Computed values

At the r2SCAN+D4 level, AgICl₄ (I4/mcm) shows a mass per unit volume of 3.99 g cm⁻³ and an E_compound − E_competing phases of 23 meV atom⁻¹. According to DFT-r2SCAN, RbK₃Nb₃SbO₁₂ (R3̄m) has a mass per unit volume of 4.44 g cm⁻³, an E_compound − E_competing phases of 41 meV atom⁻¹ and a cohesive energy of 5.44 eV/atom. At the r2SCAN+rVV10 level, rock-salt CaSe (Fm3̄m) shows a mass per unit volume of 3.84 g cm⁻³, an E_compound − E_competing phases of -394 meV atom⁻¹ and a cohesive energy of 4.79 eV/atom. In experiments on it, the density is 3.8 g/cm³ (cubic, 298 K) and the cohesive energy is 776 kJ/mol (heats of formation). According to r2SCAN+rVV10, TiMoO₂(PO₄)₂ (P4/n) has a mass per unit volume of 3.90 g cm⁻³ and a cohesive energy of 5.82 eV/atom. According to DFT-r2SCAN, RbHClF (Cm) has a mass per unit volume of 2.34 g cm⁻³. At the DFT-r2SCAN level, KPtP (P2₁3) shows a mass per unit volume of 6.54 g cm⁻³, an E_compound − E_competing phases of -84 meV atom⁻¹, a cohesive energy of 4.06 eV/atom and a Fermi-level density of states of 0.19 per eV per atom. At the DFT-r2SCAN level, MgIn2Se4 (P21/m) shows a mass per unit volume of 4.80 g cm⁻³, an E_compound − E_competing phases of 26 meV atom⁻¹ and a cohesive energy of 3.28 eV/atom. At the DFT-r2SCAN level, orthorhombic LiMgN shows a mass per unit volume of 2.43 g cm⁻³, an E_compound − E_competing phases of -63 meV atom⁻¹ and a cohesive energy of 3.47 eV/atom. Experiment gives LiMgN (antifluorite type) a density of 2.41 g/cm³. According to DFT-r2SCAN, Na₂Sm₂Hg₂Tl₃ (P3̄m1) has a mass per unit volume of 9.44 g cm⁻³, an E_compound − E_competing phases of 66 meV atom⁻¹ and a Fermi-level density of states of 0.54 per eV per atom. According to r2SCAN+rVV10, Bi(BF4)F2 (P-1) has a mass per unit volume of 4.77 g cm⁻³ and a cohesive energy of 4.63 eV/atom. According to DFT-r2SCAN, LaPaO4 (I41/amd) has a mass per unit volume of 8.56 g cm⁻³, an E_compound − E_competing phases of 36 meV atom⁻¹ and a cohesive energy of 7.56 eV/atom. At the DFT-r2SCAN level, NaMo₂SbO₈ (C2) shows a mass per unit volume of 4.68 g cm⁻³, an E_compound − E_competing phases of 11 meV atom⁻¹ and a cohesive energy of 5.13 eV/atom.